La$_{2}$MgAg in P4/mmm by r2SCAN meta-GGA -> shear modulus 20.6 GPa, Young's modulus 53.4 GPa, Poisson ratio 0.29, density 5.77 g/cm³, hydrostatic bulk modulus 42.8 GPa, universal anisotropy index 0.89
K$_{2}$Rh$_{2}$SnO$_{6}$ in C2/m by r2SCAN meta-GGA -> distance to the next valence band 0.04 eV
Sc3Ga5O12 in Ia-3d by r2SCAN meta-GGA -> electron density of states mass 0.77 m_e, effective density of conduction states at 300 K 1.7e+19 per cm³, distance to the next conduction band 0.16 eV, hole mass 4.7 m_e, hole density of states mass 8.2 m_e, effective density of valence states at 300 K 5.9e+20 per cm³
DyFeSi in P4/nmm by r2SCAN meta-GGA -> electrons per atom (filled shells, Dy 5d) 2.3, band centre from the Fermi level (filled shells, Dy 5d) -2.38 eV, electrons per atom (filled shells, Fe 3d) 6.8, band centre from the Fermi level (filled shells, Fe 3d) -2.57 eV, electrons per atom (filled shells, Si 3p) 3.2, band centre from the Fermi level (filled shells, Si 3p) -3.14 eV